DFT results

* La2Au3Al4Ge (space group C222): HSE06 density of states within about 0.4 eV of the Fermi energy 0.315 states/eV per atom